Calculated properties

[r2SCAN meta-GGA] epsilon-ZrH2, at 8 GPa: phonon-limited resistivity at 300 K = 11.6 μΩ cm
[r2SCAN meta-GGA] Ta2Si (I4/mcm): phonon-limited resistivity at 300 K = 35.5 μΩ cm; vs observed: resistivity = 124 μΩ cm (C16)
[r2SCAN meta-GGA] Sc2In (P63/mmc): phonon-limited resistivity at 300 K = 64.5 μΩ cm
[DFT (PBEsol)] fcc Pt, +1.5% uniaxial strain along [110]: phonon-limited resistivity at 300 K = 8.3 μΩ cm; vs observed: unstrained Pt (cubic, Fm-3m): resistivity = 10.5 μΩ cm (293 K)
[r2SCAN meta-GGA] D022 TiAl3: phonon-limited resistivity at 300 K = 9.5 μΩ cm; vs observed: TiAl3 (I4/mmm): resistivity = 20 μΩ cm (film, approximate value)
[DFT (PBEsol)] hcp Re (P63/mmc): phonon-limited resistivity at 300 K = 12.5 μΩ cm; vs observed: resistivity = 18.9 μΩ cm (hcp, 295 K)
[DFT (PBEsol)] rutile IrO2, +1.2% biaxial strain in the (001) plane: phonon-limited resistivity at 300 K = 8.7 μΩ cm; vs observed: unstrained IrO2 (P42/mnm): resistivity = 50 μΩ cm (300 K)
[DFT (PBEsol)] AlCu (P63/mmc): phonon-limited resistivity at 300 K = 8.1 μΩ cm; vs observed: AlCu (body-centered orthorhombic): resistivity = 11.4 μΩ cm